Formula, Symmetry, Theory, Magnetization M [μB per atom]
Ac2InGe2, P4/mbm, PBEsol, 0.00
Ti2Ge2N5, P-3m1, r2SCAN, 0.00
CuPt-ordered GaAlAs2, R3m, r2SCAN, 0.00
Sc5Os2In4, Pbam, r2SCAN+rVV10, 0.00
ZrTi3N3, Cm, PBEsol, 0.00
Hf4Ru7As6, P21/m, r2SCAN, 0.00
Bi2FeGaO6, Pc, r2SCAN+U, 0.00
LiCaSnCl5, P1, r2SCAN+rVV10, 0.00
MgAs2, P41212, r2SCAN+rVV10, 0.00
TaOsAs, Pnma, r2SCAN+rVV10, 0.00
Li3LaAt6, C2/m, r2SCAN+rVV10, 0.00
BaHgCdSb2, Pnma, HSE06+D3, 0.00